Simulation summary

We ran r²SCAN+rVV10 on orthorhombic K$_{2}$MgTe$_{2}$ (Ibam, no. 72) and found that its ρ is 3.22 g/cc, its energy above the convex hull of competing phases is -24 meV atom⁻¹ and its cohesive energy per atom is 2.97 eV/atom.
When tetragonal LiZr$_{4}$N$_{5}$ (I4/m, no. 87) is calculated with r2SCAN meta-GGA, the ρ is 6.28 g/cc, the energy above the convex hull of competing phases is -6 meV atom⁻¹, the cohesive energy per atom is 6.65 eV/atom and the DOS at the Fermi level is 0.21 per eV per atom.
We ran r²SCAN+rVV10 on trigonal CaIn$_{2}$Se$_{3}$ (P$\bar{3}$m1, no. 164) and found that its ρ is 5.52 g/cc, its energy above the convex hull of competing phases is 128 meV atom⁻¹, its cohesive energy per atom is 3.69 eV/atom and its DOS at the Fermi level is 0.17 per eV per atom.
We ran r2SCAN meta-GGA on rhombohedral Sc$_{2}$Al$_{4}$C$_{5}$ (R$\bar{3}$m, no. 166) and found that its ρ is 3.27 g/cc, its energy above the convex hull of competing phases is 201 meV atom⁻¹, its cohesive energy per atom is 5.80 eV/atom and its DOS at the Fermi level is 0.55 per eV per atom.
When triclinic Cs$_{3}$AgAl$_{4}$O$_{8}$ (P$\bar{1}$, no. 2) is calculated with r2SCAN meta-GGA, the ρ is 4.11 g/cc, the energy above the convex hull of competing phases is 83 meV atom⁻¹ and the cohesive energy per atom is 5.17 eV/atom.
We ran optB86b-vdW on rhombohedral K$_{2}$PdPt$_{3}$S$_{6}$ (R$\bar{3}$m, no. 166) and found that its ρ is 5.88 g/cc and its energy above the convex hull of competing phases is 25 meV atom⁻¹.
We ran r2SCAN meta-GGA on monoclinic RbHgAuSnTe$_{4}$ (C2, no. 5) and found that its ρ is 6.01 g/cc and its cohesive energy per atom is 2.56 eV/atom.
We ran r2SCAN meta-GGA on monoclinic Te$_{2}$Se (P2/c, no. 13) and found that its ρ is 5.15 g/cc, its energy above the convex hull of competing phases is 39 meV atom⁻¹ and its cohesive energy per atom is 2.33 eV/atom.
We ran r2SCAN meta-GGA on half-Heusler FeZrTe and found that its ρ is 8.21 g/cc, its energy above the convex hull of competing phases is 250 meV atom⁻¹ and its cohesive energy per atom is 4.65 eV/atom.
We ran r²SCAN+U on rhombohedral Ca$_{2}$Fe$_{6}$AlTi$_{6}$TaO$_{24}$ (R$\bar{3}$, no. 148) and found that its ρ is 5.15 g/cc.
We ran DFT (PBEsol) on hexagonal LiBeSi (P6$_{3}$/mmc, no. 194) and found that its ρ is 1.98 g/cc, its energy above the convex hull of competing phases is 117 meV atom⁻¹ and its DOS at the Fermi level is 0.22 per eV per atom.
When cubic ScPd$_{2}$Ge (Fm$\bar{3}$m, no. 225) is calculated with r2SCAN meta-GGA, the ρ is 8.58 g/cc, the energy above the convex hull of competing phases is 92 meV atom⁻¹, the cohesive energy per atom is 4.81 eV/atom and the DOS at the Fermi level is 0.43 per eV per atom.
We ran r2SCAN meta-GGA on cinnabar HgTe (P3121) and found that its ρ is 8.33 g/cc, its energy above the convex hull of competing phases is 35 meV atom⁻¹ and its cohesive energy per atom is 1.53 eV/atom. When HgTe (F-43m) is measured, the density is 8.17 g/cm³ and the cohesive energy is 1.64 eV per atom.
We ran r²SCAN+rVV10 on MgPdO3 (R3c) and found that its ρ is 5.79 g/cc, its energy above the convex hull of competing phases is 24 meV atom⁻¹ and its cohesive energy per atom is 4.49 eV/atom.
We ran r2SCAN meta-GGA on monoclinic Cu$_{5}$MgGe$_{2}$O$_{8}$ (C2/m, no. 12) and found that its ρ is 5.79 g/cc, its energy above the convex hull of competing phases is 22 meV atom⁻¹ and its cohesive energy per atom is 4.57 eV/atom.
We ran r2SCAN meta-GGA on hexagonal zirconium nitride (P6$_{3}$/mmc, no. 194) and found that its ρ is 7.12 g/cc, its energy above the convex hull of competing phases is 141 meV atom⁻¹, its cohesive energy per atom is 7.04 eV/atom and its DOS at the Fermi level is 0.20 per eV per atom. In the lab, ZrN (Fm-3m) shows a density of 7.32 g/cm³ (theoretical density). In the lab, ZrN (NaCl type, Fm-3m) shows a cohesive energy of 7.25 eV per atom.
When Mn3Al5N8 (P3m1) is calculated with r2SCAN meta-GGA, the ρ is 3.94 g/cc, the energy above the convex hull of competing phases is 153 meV atom⁻¹, the cohesive energy per atom is 5.21 eV/atom and the DOS at the Fermi level is 0.26 per eV per atom.
We ran r²SCAN+rVV10 on tetragonal Y$_{4}$Bi$_{3}$Te$_{3}$ (P4mm, no. 99) and found that its ρ is 7.47 g/cc, its energy above the convex hull of competing phases is 36 meV atom⁻¹, its cohesive energy per atom is 4.52 eV/atom and its DOS at the Fermi level is 0.30 per eV per atom.
We ran r2SCAN meta-GGA on hexagonal NiGa (P6/mmm, no. 191) and found that its ρ is 7.69 g/cc, its energy above the convex hull of competing phases is -5 meV atom⁻¹, its cohesive energy per atom is 4.14 eV/atom and its DOS at the Fermi level is 0.37 per eV per atom.
When monoclinic Gd$_{2}$CuMnO$_{6}$ (P2$_{1}$/c, no. 14) is calculated with r²SCAN+U, the ρ is 7.78 g/cc, the energy above the convex hull of competing phases is 30 meV atom⁻¹ and the DOS at the Fermi level is 0.05 per eV per atom.
We ran r2SCAN meta-GGA on orthorhombic Mn$_{2}$BeB (Amm2, no. 38) and found that its ρ is 5.85 g/cc, its energy above the convex hull of competing phases is 112 meV atom⁻¹, its cohesive energy per atom is 4.32 eV/atom and its DOS at the Fermi level is 0.41 per eV per atom.
When hexagonal BaPt$_{3}$Ge$_{2}$ (P6/mmm, no. 191) is calculated with r2SCAN meta-GGA, the ρ is 12.17 g/cc, the cohesive energy per atom is 5.14 eV/atom and the DOS at the Fermi level is 0.506 per eV per atom.
When tetragonal CsInO$_{2}$ (I$\bar{4}$2d, no. 122) is calculated with r²SCAN+rVV10, the ρ is 5.66 g/cc, the energy above the convex hull of competing phases is 14 meV atom⁻¹ and the cohesive energy per atom is 4.01 eV/atom.
We ran r2SCAN meta-GGA on Lu2Zr3O9 (P-1) and found that its ρ is 7.41 g/cc, its energy above the convex hull of competing phases is 32 meV atom⁻¹ and its cohesive energy per atom is 7.40 eV/atom.